First-principles data

Formula & Symmetry & System & Theory & Remark & Interatomic distance of the most elongated Pt-Si neighbor pair at 0% strain in tension [Å] & Interatomic distance of the most elongated Pt-Si neighbor pair at 1% strain in tension [Å] & Interatomic distance of the most elongated Pt-Si neighbor pair at 2.5% strain in tension [Å] & Interatomic distance of the most elongated Pt-Si neighbor pair at 5% strain in tension [Å] & Interatomic distance of the most elongated Pt-Si neighbor pair at 7.5% strain in tension [Å] & Interatomic distance of the most elongated Pt-Si neighbor pair at 10% strain in tension [Å] \\
\hline
orthorhombic PtSi & Pnma & structure type MnP, lattice parameters b < a < c, [010] tensile test under uniaxial stress conditions & r²SCAN & in r2SCAN the structure is unstable, or nearly so, even before it's strained & 2.665 & 2.672 & 2.686 & 2.713 & 2.748 & 2.790 \\